First-principles data

With HSEsol, we obtain for a (11-20)-oriented surface of Al₂PAs (R3m) (11.9 Å film) an E_vac − E_VBM of 5.99 eV.
With PBEsol, we obtain for Hf₃Ge₂SiN₈ (C2/m) a crystallographic density Dx of 8.637 g/cm^3, a mean nearest-neighbor separation of 1.991 Å, a lattice parameter a of 10.35 Å, a lattice parameter b of 6.014 Å, a unit-cell edge length c of 6.115 Å and a lattice parameter β (conventional cell) of 123.9 deg.
Calculations on a sheet of WSeS with PBEsol (remark: doubtful) yield an electron affinity χ of 3.29 eV.
Calculations on Pb3HgSeTe3 (Amm2) with PBEsol yield a lowest ω_opt(Γ) (< 0 if imaginary) of 25.04 1/cm.
Calculations on a two-dimensional crystal of In₂SeS (P6₃mc) (3 layers) with PBE+D3(BJ) (remark: doubtful) yield an electron affinity χ of 4.55 eV.
With HSE06@PBE, we obtain for a two-dimensional crystal of B₂CSe (R3m) (3 layers) a calculated minimum vertical band gap of 3.506 eV.
With r2SCAN, we obtain for a (1 0 0)-oriented surface of FeB-type TiSi (9.8 Å film) a near-Fermi-level density of states (DOS, window half-width ≈ 0.2 eV) of 0.507 states/eV per atom.
Calculations on PbLi2Sn (Fm-3m) with PBE yield a lattice parameter a of 7.023 Å, a crystallographic density Dx of 6.517 g/cm^3, a mean nearest-neighbor separation of 3.041 Å and a shortest interatomic distance of 3.041 Å.
Calculations on a (11-20)-oriented surface of InAlNSb (P3m1) (5.8 Å film) with PBEsol yield a work function of 4.77 eV.
Calculations on a (11-20)-oriented surface of CdI2-type RhTe₂ (9.8 Å film) with PBEsol yield a surface formation energy of 0.94 J/m2.
Calculations on B_C in Cr₃TaCN₃ (P3m1) (1 in 4) with LDA yield a near-Fermi-level density of states (DOS, window half-width ≈ 0.4 eV) of 0.491 states/eV per atom.
With PBE, we obtain for a (11-20)-oriented surface of Cd₂ZnS₃ (P3m1) (8.1 Å film) an electron affinity χ of 4.20 eV.